Relaxed structures from a DFT study of the aqueous equilibrium [Cd(CH2N5)(H2O)5]⁺ + CH2N5⁻ ⇌ [Cd(CH2N5)2(H2O)4] + H2O; ligand, in any protonation state: 5-aminotetrazolate

They can include metastable forms and fragments. Learned potentials proposed many of the starting structures.

A dissolved species (2 C, 1 Cd, 12 H, 10 N and 4 O atoms, singlet), relaxed in B3LYP-D4 in a continuum of water:
29
pbc="F F F"
Cd 0.041 0.209 -0.213
N -5.485 -0.347 -0.299
C -4.25 0.253 -0.294
N -3.085 -0.402 -0.191
N -2.166 0.568 -0.3
N -2.728 1.733 -0.459
N -4.052 1.578 -0.462
H -5.527 -1.255 0.157
H -6.26 0.262 -0.051
N 5.318 -0.402 1.415
C 4.214 -0.392 0.599
N 2.968 -0.113 1.007
N 2.249 -0.156 -0.123
N 3 -0.442 -1.149
N 4.256 -0.6 -0.734
H 6.108 -0.937 1.064
H 5.128 -0.567 2.4
O 0.495 0.547 2.16
O -0.026 2.611 -0.643
O -0.84 -2.036 0.179
O 0.547 -0.217 -2.565
H 1.453 0.315 2.144
H 0.072 -0.142 2.697
H -0.999 2.746 -0.599
H 0.337 3.119 0.1
H -0.615 -2.65 -0.538
H -1.795 -1.824 0.054
H 0.139 -1.04 -2.88
H 1.504 -0.42 -2.477

A dissolved species (2 C, 1 Cd, 10 H, 10 N and 3 O atoms, singlet), relaxed in B3LYP-D4 in a continuum of water:
26
pbc="F F F"
Cd -0.04 0.106 0.972
N -2.473 0.409 -1.752
C -2.978 0.335 -0.465
N -2.226 0.081 0.617
N -3.067 0.133 1.671
N -4.256 0.418 1.24
N -4.246 0.55 -0.101
H -1.91 -0.403 -2.011
H -3.199 0.572 -2.449
N 3.822 -1.548 -2.514
C 3.105 -1.483 -1.345
N 2.082 -0.65 -1.124
N 1.658 -0.992 0.107
N 2.373 -1.964 0.601
N 3.301 -2.304 -0.291
H 4.746 -1.963 -2.429
H 3.813 -0.7 -3.076
O -0.762 -0.648 3.115
O 0.243 1.458 -1.065
O 0.777 1.965 2.102
H -1.712 -0.404 3.051
H -0.407 -0.131 3.856
H -0.594 1.32 -1.554
H 0.903 0.85 -1.472
H 0.872 2.729 1.51
H 0.177 2.263 2.806

A dissolved species (2 C, 1 Cd, 8 H, 10 N and 2 O atoms, singlet), relaxed in B3LYP-D4 in a continuum of water:
23
pbc="F F F"
Cd -0.157 0.431 0.161
N -2.705 -1.73 -0.819
C -3.122 -0.441 -0.517
N -2.276 0.568 -0.24
N -3.05 1.634 0.059
N -4.29 1.27 -0.026
N -4.38 -0.027 -0.39
H -3.49 -2.362 -0.976
H -2.068 -1.767 -1.619
N 3.308 0.081 0.116
C 2.846 1.174 0.838
N 1.542 1.411 1.072
N 1.489 2.581 1.746
N 2.7 3.018 1.891
N 3.585 2.161 1.338
H 4.322 0.088 0.015
H 3.008 -0.813 0.511
O 1.127 -0.059 -1.732
O -0.435 -1.762 0.932
H 0.956 -0.944 -2.094
H 2.048 -0.088 -1.376
H 0.281 -2.357 0.659
H -1.239 -2.07 0.449

A dissolved species with 12 outer waters (2 C, 1 Cd, 36 H, 10 N and 16 O atoms, singlet), relaxed in B3LYP-D4 in a continuum of water:
65
pbc="F F F"
Cd 0.47 0.677 -0.43
N -4.978 -0.056 -1.421
C -3.84 0.545 -0.963
N -2.599 0.063 -1.131
N -1.801 1.003 -0.594
N -2.507 1.985 -0.128
N -3.801 1.737 -0.338
H -4.917 -1.058 -1.58
H -5.844 0.243 -0.981
N 5.22 -2.281 0.09
C 4.194 -1.586 -0.484
N 3.262 -0.907 0.201
N 2.5 -0.34 -0.741
N 2.932 -0.648 -1.928
N 4.006 -1.431 -1.81
H 5.648 -2.996 -0.491
H 5.078 -2.548 1.068
O 0.787 1.091 1.857
O 1.068 2.928 -0.83
O -0.346 -1.568 0.056
O 0.567 0.547 -2.871
H 1.384 0.432 2.285
H -0.062 1.077 2.374
H 0.438 3.356 -1.431
H 0.994 3.417 0.034
H 0.192 -2.284 -0.386
H -1.237 -1.61 -0.33
H -0.134 -0.08 -3.162
H 1.415 0.061 -2.956
O 2.414 -0.963 2.784
H 1.619 -1.546 2.793
H 2.736 -0.969 1.836
O -1.845 3.72 1.94
H -2.056 3.201 1.123
H -2.633 4.296 2.093
O 1.187 -3.44 -1.071
H 0.924 -4.336 -0.817
H 0.974 -3.368 -2.037
O -4.158 5.202 2.203
H -4.528 5.18 3.099
H -4.752 4.618 1.665
O -1.556 1.296 3.189
H -1.435 1.348 4.148
H -1.735 2.224 2.895
O 5.248 -2.615 -3.988
H 4.658 -3.334 -4.259
H 4.793 -2.196 -3.208
O 0.897 3.883 1.692
H 1.042 2.944 1.937
H -0.074 3.995 1.819
O 0.517 -3.022 -3.667
H 0.165 -3.803 -4.12
H -0.252 -2.413 -3.573
O -0.015 -2.294 2.7
H -0.024 -3.263 2.723
H -0.223 -2.059 1.765
O 4.598 -2.741 3.065
H 3.812 -2.149 3.085
H 4.241 -3.627 3.227
O -1.53 -1.193 -3.351
H -2.11 -0.983 -4.098
H -1.988 -0.841 -2.54
O -5.656 3.555 0.604
H -5.022 2.865 0.258
H -6.319 3.057 1.107

A dissolved species with 12 outer waters (2 C, 1 Cd, 34 H, 10 N and 15 O atoms, singlet), relaxed in B3LYP-D4 in a continuum of water:
62
pbc="F F F"
Cd -0.037 0.744 0.078
N -2.339 -0.275 -2.734
C -2.87 0.307 -1.61
N -2.149 0.868 -0.622
N -3.048 1.395 0.228
N -4.24 1.17 -0.218
N -4.175 0.487 -1.373
H -1.467 -0.81 -2.583
H -3.022 -0.803 -3.275
N 4.49 -1.384 -2.237
C 3.586 -1.108 -1.259
N 2.455 -0.404 -1.431
N 1.921 -0.336 -0.197
N 2.665 -0.956 0.665
N 3.728 -1.458 0.039
H 5.145 -2.154 -2.064
H 4.155 -1.302 -3.192
O -0.697 -0.687 1.827
O 0.826 1.881 -1.887
O 0.333 2.497 1.503
H -1.474 -0.403 2.37
H 0.076 -0.773 2.452
H 0.19 1.911 -2.653
H 1.532 1.248 -2.133
H 0.611 3.257 0.927
H -0.556 2.714 1.906
O -0.768 -2.834 0.085
H -0.2 -3.529 0.45
H -0.775 -2.125 0.771
O -5.305 0.332 2.31
H -5.862 0.986 2.758
H -5.144 0.704 1.414
O 6.47 -3.553 -1.554
H 6.259 -3.459 -0.592
H 6.148 -4.434 -1.794
O -2.775 0.131 3.421
H -3.695 0.176 3.057
H -2.845 -0.369 4.248
O 0.046 -1.872 -2.38
H -0.165 -2.228 -1.484
H 0.868 -1.36 -2.26
O -2.14 2.747 2.484
H -2.545 2.356 1.667
H -2.224 2.007 3.116
O 5.765 -3.003 1.054
H 4.989 -2.444 0.766
H 5.379 -3.747 1.54
O 1.131 4.207 -0.427
H 1.144 3.449 -1.058
H 2.049 4.512 -0.372
O -6.41 -0.36 -2.804
H -5.615 -0.072 -2.282
H -6.626 -1.238 -2.457
O 1.576 -0.861 3.253
H 2.079 -0.972 2.41
H 1.735 0.081 3.497
O -0.995 1.953 -3.88
H -0.631 1.764 -4.759
H -1.532 1.156 -3.645
O 1.98 1.858 3.624
H 1.402 2.152 2.88
H 1.596 2.262 4.417

A dissolved species with 12 outer waters (2 C, 1 Cd, 38 H, 10 N and 17 O atoms, singlet), relaxed in B3LYP-D4 in a continuum of water:
68
pbc="F F F"
Cd -1.238 0.186 -0.397
N 2.457 -3.999 -1.475
C 1.27 -3.325 -1.322
N 1.109 -2.229 -0.57
N -0.151 -1.838 -0.82
N -0.717 -2.65 -1.662
N 0.145 -3.609 -2.003
H 2.362 -4.979 -1.735
H 3.13 -3.856 -0.724
N 3.042 2.756 2.114
C 1.756 2.467 1.783
N 1.389 1.503 0.92
N 0.05 1.6 0.856
N -0.378 2.552 1.627
N 0.666 3.126 2.232
H 3.189 3.291 2.974
H 3.726 2.021 1.917
O -2.948 -1.045 -1.687
O -2.338 -0.558 1.542
O -0.361 0.969 -2.461
O -2.782 1.953 -0.883
O 1.684 -1.295 2.048
H -2.383 -1.808 -1.947
H -3.079 -0.488 -2.488
H -1.807 -1.234 2.044
H -3.203 -0.955 1.294
H 0.407 0.492 -2.868
H -1.087 0.958 -3.112
H -2.377 2.813 -0.69
H -3.593 1.898 -0.298
H 1.616 -1.7 1.152
H 1.655 -0.339 1.854
O 4.797 0.33 1.272
H 4.205 0.138 0.509
H 4.53 -0.312 1.947
O 1.951 -0.068 -3.409
H 2.398 0.021 -2.536
H 2.154 -0.989 -3.698
O 2.711 -2.654 -4.175
H 2.909 -3.077 -3.315
H 1.929 -3.16 -4.496
O 2.939 -0.001 -0.804
H 2.483 -0.862 -0.69
H 2.368 0.608 -0.261
O -2.913 1.847 2.77
H -2.721 0.918 2.503
H -2.139 2.322 2.394
O 0.433 -4.216 -4.715
H -0.275 -3.766 -5.199
H 0.202 -4.102 -3.758
O -3.021 1.039 -3.46
H -3.668 1.392 -4.089
H -3.104 1.574 -2.638
O 3.319 4.452 4.63
H 3.356 3.882 5.412
H 2.369 4.715 4.553
O -4.736 -1.105 0.356
H -4.232 -1.198 -0.488
H -5.363 -1.842 0.389
O -4.856 1.678 0.775
H -4.956 0.704 0.7
H -4.281 1.809 1.565
O -0.738 -2.168 2.962
H 0.159 -1.855 2.672
H -0.765 -3.108 2.726
O 0.687 5.112 4.124
H 0.594 4.394 3.433
H 0.066 4.87 4.828
